DFT results

| Formula | Symmetry | Method | Bulk modulus [GPa] |
|---|---|---|---|
| orthorhombic Li2BaSi | Pmmn | r2SCAN+rVV10 | 29 |
| monoclinic Na2Zn3SnAs4 | Cm | r²SCAN | 41 |
| rhombohedral Ba3Sr4O7 | R-3m | r²SCAN | 85 |
| rhombohedral BiInO2 | R-3m | r2SCAN+rVV10 | 129 |
| Zr2PS2 | R-3m | r²SCAN | 37 |
| cubic Cu4HfTe4 | P-43m | r2SCAN+rVV10 | 65 |
| YIr2B2 | Fddd | r²SCAN | 210 |
| orthorhombic Zr3AgN | Cmcm | r²SCAN | 143 |
| Cu4O(PO4)2 | P-1 | r²SCAN | 84 |
| C4S6 | P21/c | r2SCAN+rVV10 | 14 |
| Mn2Ir | I4/mmm | r²SCAN | 136 |
| monoclinic Pb2CdO2Br2 | C2/m | r2SCAN+rVV10 | 35 |
| orthorhombic Ti3B4 | Immm | r²SCAN | 233 |
| orthorhombic CrSeBr | Pmmn | r2SCAN+rVV10 | 31 |
| SrPd2In | P63/mmc | r2SCAN+rVV10 | 51 |
| Li11Sr3 | Immm | r2SCAN+rVV10 | 13 |
| CrAl3 | I4/mmm | r²SCAN | 102 |
| tetragonal La6Fe13Al | I4/mcm | r²SCAN | 61 |
| monoclinic Sr2SmNbO6 | P21/c | r²SCAN | 143 |
| tetragonal Sr2NbO4 | I4/mmm | r²SCAN | 141 |
| orthorhombic Ag3Sn | - | r2SCAN+rVV10 | 97 |
| monoclinic AgGaGe2Se6 | Cc | r2SCAN+rVV10 | 29 |
| orthorhombic Nd3Ni4Si4 | Immm | r²SCAN | 112 |
| tetragonal La2Ag3Ga5 | P-4m2 | GGA-PBEsol | 86 |
| orthorhombic ZrSn2 | Fddd | r2SCAN+rVV10 | 99 |
| monoclinic BiInS2 | P21/m | r²SCAN | 47 |
| tetragonal BaYTl2 | P4/mmm | r2SCAN+rVV10 | 43 |
| hexagonal Zr3C2Sb | P63/mmc | r²SCAN | 162 |
| tetragonal PdGa5 | I4/mcm | GGA-PBEsol | 87 |
| monoclinic K2Tc3S6 | C2/c | r2SCAN+rVV10 | 43 |
| orthorhombic Ti2PtN | Cmcm | r²SCAN | 230 |
| tetragonal Ag2CdSiO4 | I-4 | r²SCAN | 102 |